Calculated properties

HSEsol run on NaLi2AgI4 (#82) finished: computed band gap = 4.11 eV
DD-r2SCANH run on MgIn2Se2Te2 (#5) finished: computed band gap = 2.29 eV
r2SCAN+D3(BJ)-ATM run on Li2GeO3 (Imm2) (remark: doubtful: it includes the strain energy of another functional's geometry) finished: formation energy = -2.12 eV per atom
PBEsol run on Ca4CoNi3Ga8 (Cm) finished: density of states within about 0.4 eV of the Fermi level = 0.525 states/eV per atom
PBEsol run on Fr2TiH6 (#164) (remark: without LO-TO splitting) finished: highest zone-center phonon frequency = 1520 cm⁻¹
HSE06 run on FeCoPd6 (P4/mmm) finished: computed band gap = 0.00 eV
r2SCAN run on Mg4ZrAg5 (#123), ε_biax = -1% in the (110) plane finished: volume = 18.1 Å³ per atom
MGGAC run on TaMnIr2 (#47), external pressure of 4 GPa (remark: not the ground state) finished: computed band gap = 0.00 eV
HSE06 run on Hg2Mg2S3Te (Cm) finished: onset of strong absorption (10 per μm) = 2.581 eV, reflectance at 589 nm = 21.11 %, refractive index at 589 nm = 2.661, extinction coefficient at 589 nm = 0.301, refractive index at 193 nm = 2.587, extinction coefficient at 193 nm = 1.358
r2SCAN run on Sr2LuAsO6 (#12) finished: density = 6.824 g/cm³, mean distance to the nearest neighbour = 2.026 Å, lattice constant a = 9.750 Å, lattice constant b = 5.629 Å, lattice constant c = 5.663 Å, β of the conventional cell = 125.3 °
PBEsol run on Cu2MnGeSe4 (Pmn21) finished: density of states within about 0.4 eV of the Fermi level = 0.180 states/eV per atom, spin polarisation near the Fermi level = -17.22 %, largest spin moment on one atom = 4.078 μB
PBEsol run on NbTiPt6 (#123) finished: formation energy = -0.70 eV per atom
HSE06 run on Si3C4 (#12) finished: computed band gap = 1.62 eV
HSE06 run on TaW3S8 (#187) (remark: doubtful) finished: density of states within about 0.4 eV of the Fermi level = 0.136 states/eV per atom
HSE06 run on PbHg2ZnTe4 (#160) finished: density = 6.754 g/cm³, mean distance to the nearest neighbour = 2.821 Å, lattice constant a = 4.570 Å, lattice constant c = 48.29 Å, mean distance from the Te site to its first shell of neighbours = 2.851 Å
MACE-MPA-0 (machine-learned potential) run on YHfNO2 (I212121) finished: volume = 13.3 Å³ per atom